{"compound": "C6H5FN2", "space_group": "P-1", "method": "HSE06+D3(BJ)", "theoretical minimum direct band gap [eV]": 4.728}
{"compound": "Co4N", "space_group": "Pm-3m", "system": "at 8 GPa", "method": "DFT-PBEsol", "R at 589 nm [%]": 56.34, "refractive index n (λ = 589 nm)": 2.442, "extinction coefficient κ (λ = 589 nm)": 3.244, "refractive index n (λ = 193 nm)": 1.598, "extinction coefficient κ (λ = 193 nm)": 1.747}
{"compound": "Hg3BeTeS3", "space_group": "Amm2", "method": "DFT-r2SCAN", "median energy of optical excitations [eV]": 3.939}
{"compound": "BiLa4Mg4As3O2", "space_group": "Amm2", "system": "at the lattice parameters of Mg4La4BiSb3O2", "method": "DFT-PBEsol", "density of states N(E) averaged over approximately EF ± 0.4 eV [states/eV per atom]": 0.490, "GH [GPa]": 36.83, "Young's modulus (Voigt–Reuss–Hill average) [GPa]": 88.48, "νH": 0.201, "polycrystalline longitudinal sound velocity [km s⁻¹]": 4.141, "speed of sound (shear waves, polycrystal) [km s⁻¹]": 2.532}